[HSE06 hybrid DFT] (10-10) RhCu5 surface in No. 155, 3.8 Å slab: electron work function = 4.54 eV
[HISS] (11-20) Mo2C surface in No. 166, 10.4 Å slab: electron work function = 3.97 eV [measured: Mo2C (phase not stated): work function 4.74 eV]
[HISS] (11-20) Hf4Sb2AsP surface in No. 164, 7.6 Å slab: electron work function = 4.18 eV
[HSE06 hybrid DFT] Ag2In5Sn in Cm, (010) surface, 4.8 Å film: electron work function = 4.05 eV
[r2SCAN meta-GGA] Zr3MoRu2Si3 in Amm2, (010) surface, 17.7 Å film: electron work function = 3.93 eV
[OFR2] Mg2NbPd3 in P4/mmm, (101) surface, 14.1 Å film: electron work function = 3.89 eV
[DFT (PBEsol)] (11-20) AuCuSnBi surface in No. 156, 6.5 Å slab: electron work function = 4.49 eV
[HSE06 hybrid DFT] BaSrIrGa in R3m, (11-20) surface, 4.3 Å film: electron work function = 2.46 eV